IrCrHf₂ (P4/mmm, #123); LDA; magnetic moment: 0.21 μB per atom
CdPb₅Se₃Te₃ (P3m1, #156), neutral Se_Te defect (site 1 of 3), 36 atoms/cell; AM05; calculated largest eigenvalue gap in the neighborhood of the Fermi level: 0.563 eV; calculated energy of the lowest unoccupied state relative to the highest occupied state: 0.563 eV
β-As2Te3 (R-3m), Pd substituting for Te (3-fold site), 1 in 21; LDA (remark: doubtful: it includes the strain energy of another functional's geometry); ΔE_sub: 0.44 eV
Pd₃Se (Cmcm, #63), Br_Se defect, site fraction 1/8; PET-OMat-S (machine-learned potential); ΔE_sub: 1.18 eV
SnGe6Si (P3m1), Bi substituting for Ge (site 8 of 12), 1 in 36; vdW-DF2; ΔE_sub: 0.93 eV
Cs2SnBr4I2 (I4/mmm), (100) surface, 11.9 Å film; GAM (remark: doubtful: it includes the strain energy of another functional's geometry); surface energy: 0.10 J/m²
Ca3Sn (P63/m), neutral Ca vacancy, 24-atom cell; r²SCAN; DOS within ~0.4 eV of EF: 0.328 states/eV per atom
TaNb2 (Cmmm), neutral Ta-on-Nb antisite (next to 8 Nb), 24-atom cell, Ta-rich; r2SCAN+SOC (remark: doubtful: it includes the strain energy of another functional's geometry); formation energy E_f: 0.02 eV